First-principles data

We ran LAK + Landauer transport on Cu_Al substitution at the Σ3 (111)[1-10] STGB in CsCl-type NiAl (with 1.76 solute atoms per square nanometre) (remark: the same calculation in r2SCAN missed its lab check on pure metals' clean boundaries; the solute hardly binds there; the solute's site lies off the boundary plane; may not be converged) and found that its RA_doped − RA_clean is 0.1 fΩ m², its resistance–area product (RA) is 0.817 fΩ m², its mean electron reflectivity is 46.8 % and its Landauer conductance per unit area is 0.5731 ×10¹⁵ S/m². We ran LAK on r²SCAN geometries on an O atom (bonded to 1 Ga and 2 Zn; 3.57 Å from the defect) at interstitial H (charge -1; as a hydroxyl; nearest metals Ga at 2.4 Å, Zn at 2.5 Å, Ga at 2.6 Å, Zn at 2.6 Å and Zn at 3.0 Å) in low-density amorphous InGaZnO4 (5.24 g/cm³) (remark: such values missed their lab check; a learned potential made the glass; metals trap two of the electrons, and in HSE06 such forms are almost never as stable as charge +1; includes a lasting rearrangement of the glass; the sign means little, as η is near 1) and found that its C_Q(¹⁷O) is 4.14 MHz. When Cl substituting for Ru at the metastable form of the coincidence interface of RuAl(110) with O-terminated α-quartz SiO2(0001) (areal solute density 1/1.26 nm⁻², commensurate 10:6 surface cells, θ = 0°, ε(SiO2) = 1.1%, -1%) is calculated with DFT-r2SCAN (remark: not checked against measurements; an idealized interface, with no sites tried inside the SiO2; the partner has distorted; the clean interface may be only metastable; a lower, rearranged form isn't counted; the host has moments that may be an artifact; the interface was relaxed in a higher electronic state; the conductor would break within itself first; the fracture surfaces are metastable; the bare oxygen-rich face may have a lower form), the energy to move a solute from a substitutional site in bulk RuAl to the RuAl fracture surface (negative if bound) is -5.45 eV. We ran rev-vdW-DF2 on the reaction cyclo[C(CH2CH2)CHCHCHCH]* → cyclo[C(CHCH2)CHCHCHCH]* + H* on Mo(110) (remark: this method missed its lab check) and found that its activation energy (E_a) relative to the adsorbed reactant state is 0.16 eV. When the surface reaction Al(CH3)3I* + TiI3* → Al(CH3)2I* + Ti(CH3)I3* on the Al-terminated γ-TiAl(110) surface is calculated with harmonic transition-state theory on optB88-vdW//rev-vdW-DF2 (remark: the same calculation in rev-vdW-DF2 missed its lab check on barriers; the saddle is only one stage's, and another may be higher; a lower minimum lies just before the saddle; DFT didn't follow the whole path; a reactant or product has no intact minimum), the common logarithm of the rate constant of the forward reaction in s⁻¹ per site, at 200 °C and unit coverages is 10.9, the common logarithm of the rate constant of the forward reaction in s⁻¹ per site, at 300 °C and unit coverages is 11.1 and the common logarithm of the rate constant of the forward reaction in s⁻¹ per site, at 400 °C and unit coverages is 11.2. We ran rev-vdW-DF2 on the solid form of Ga(C7H13N)(N3)H2 containing the C7H13N moiety (SMILES C1CN2CCC1CC2) (ordered representation of a disordered molecular crystal, in space group P21/c, primitive cell containing 8 formula units) and found that its volumetric mass density is 1.542 g/cm^3 and its length of the crystallographic unique axis is 22.428 angstrom. We ran LDA on r²SCAN+rVV10 geometries on a slab model of the orthorhombic Pca21 ZrO2 (011) surface (free-standing, 4 cation layers) (c as polar axis, positive polar surface functionalized with OH⁻ and negative one with H⁺, areal density 1 per 38 Å² each) (remark: not checked against measurements; sensitive to the arrangement of H) and found that its vacuum level offset ΔE_vac (positive polar face minus negative polar face) is 0.89 eV. We ran transition-state theory on r²SCAN+rVV10 on the reaction Ru(dmbd)(CO)3 → Ru(CO)3* + dmbd* (Ru(dmbd)(CO)3 = tricarbonyl(2,3-dimethylbutadiene)ruthenium) at a full inhibitor layer of ethanol (bound by EtOH → C2H5O* + ½ H2; 6.7 per nm²), less one molecule per cell, on bare TiN(100) (1.78 nm² cell, gas at 10 Pa) (remark: not checked against measurements; a structure isn't fully relaxed; from a constrained structure, not a true saddle; its electronic state is in doubt; with estimated vibrations) and found that its log10(ν / s⁻¹) of the reaction out of the adsorbed state at 250 °C is 11.1 and its log10 of the surface reaction rate constant relative to the adsorbed state, k in s⁻¹, T = 250 °C is -11.5. When La replacing Hf (LaHf) in hafnium silicate in I41/amd (net charge -1 e) is calculated with DFT-r2SCAN (remark: such values missed their lab check; the frozen core may make Si's shifts 10 to 20% too large), the initial-state Si 2p core-level binding-energy shift relative to the perfect crystal, averaged over 2 atoms 3.1 Å from the defect center is -0.49 eV and the initial-state chemical shift of the silicon 2p binding energy for one atom 3.7 Å from the centre of the defect, referenced to the perfect lattice is -0.46 eV. When CH3CH(CH3)CH(CH3)CH3 adsorbed on the Ru(0001) surface is calculated with detailed balance with unit sticking on optB88-vdW//rev-vdW-DF2 (remark: the same calculation in rev-vdW-DF2 missed its lab check on binding energies), the log₁₀ of the desorption rate coefficient in s⁻¹ at 200 °C is 7.4, the log₁₀ of the desorption rate coefficient in s⁻¹ at 300 °C is 8.9 and the log₁₀ of the desorption rate coefficient in s⁻¹ at 400 °C is 9.9. We ran PBEsol ΔSCF on r²SCAN+rVV10 geometries on a Cl atom (bonded to Si of the surface) of reacted SiCl2 (split into ClSi (on Ni and Si) and Cl (on Si)) on pristine (010) facet of Pnma NiSi (smallest lattice constant b) (0.89 nm⁻² coverage) (remark: not checked against measurements; the thin slab distorts; the surface is metastable, as it has a lower form; other products may be lower) and found that its chemical shift of the chlorine 2p3/2 binding energy relative to chlorine bonded to silicon in SiCl2 vapour, corrected by adding the work function of the adsorbate-free surface is -2.79 eV. When a single molybdenum adatom on Cu(100) whose surface layer is a quarter In is calculated with transition-state theory on PBEsol with r²SCAN+rVV10's prefactor (remark: not checked against measurements; the adatom is metastable, as it's lower once it enters or rearranges the surface; the adatom is partly embedded, or the surface buckles under it; functionals disagree on its spin; the added element's arrangement is assumed), the hopping rate per path in the easiest direction at 25 °C is 7300 s⁻¹, the hopping rate per path in the easiest direction at 100 °C is 370000 s⁻¹, the hopping rate per path in the easiest direction at 250 °C is 3.2e+07 s⁻¹ and the hopping rate per path in the easiest direction at 400 °C is 3.8e+08 s⁻¹.